Computed values

crystal & symmetry & theory & result \\
\hline
Sc$_{6}$RhZn$_{5}$ & Cmmm, No. 65 & r²SCAN & states at the Fermi level per eV per atom of its element (Sc 3d) 0.81; states at the Fermi level per eV per atom of its element (Rh 4d) 0.15; states at the Fermi level per eV per atom of its element (Zn 3d) 0.015 \\
Mg$_{7}$In$_{2}$Ga$_{2}$ & C2/m, No. 12 & r²SCAN & states at the Fermi level per eV per atom of its element (In 5s) 0.098; states at the Fermi level per eV per atom of its element (In 5p) 0.42; states at the Fermi level per eV per atom of its element (Ga 4s) 0.089; states at the Fermi level per eV per atom of its element (Ga 4p) 0.40 \\